[HSE06] CaCoS2O8 [C2/m]: computed electronic band gap = 5.0 eV
[r2SCAN+rVV10] Bi2Sr5As [Pnma]: zz component of the Bi electric-field-gradient tensor in its principal axis system = 9.92 ×10²¹ V/m², (Vxx − Vyy)/Vzz at the Bi site = 0.59, magnitude of CQ(Bi) = 101 MHz, highest ν_NQR(Bi) = 16.4 MHz, zz component of the As electric-field-gradient tensor in its principal axis system = 5.25 ×10²¹ V/m², (Vxx − Vyy)/Vzz at the As site = 0.05
[r²SCAN] CaSn5 [Cmmm]: volume = 28 A^3/atom
[r2SCAN+rVV10] BiMgCaI [R-3m]: NN Mg–Bi separation = 2.88 angstrom, NN Ca–I separation = 3.17 angstrom
[r²SCAN] HoRhZn [Pnma]: heat of formation = -0.8 eV atom⁻¹
[r2SCAN+U] Co2CuRb4O7 [P-1]: computed minimum direct band gap = 1.21 eV
[r2SCAN+rVV10] Ac4AsSe2S [P2/m]: NN Ac–S separation = 3.07 angstrom, NN Ac–As separation = 3.10 angstrom, NN Ac–Se separation = 3.17 angstrom
[r²SCAN] Rh6CaSbAs3 [P-6m2]: average QTAIM charge of Ca = 1.41 e, average QTAIM charge of Rh = -0.29 e, average QTAIM charge of Sb = 0.65 e, average QTAIM charge of As = -0.12 e
[HSE06] TiMnNa2Se4 [P2/m]: computed electronic band gap = 0.0 eV
[r2SCAN+rVV10] ordered Sr0.5Ca0.5Se [P4/mmm]: bulk modulus K = 50 GPa
[r2SCAN+rVV10 shifted to the HSE06 gap] AuSbS3 [P21/c]: principal index of refraction at λ = 589 nm with vibration direction 6° from c = 3.36, refractive index for 589 nm light polarised parallel to the b-axis = 3.91, index of refraction at 589 nm approximately perpendicular to the bc-plane = 4.20
[r²SCAN] Ni2TaGa [P63/mmc]: Im ε_inter at ħω = 3 eV = 21, Im ε_inter at ħω = 5 eV = 12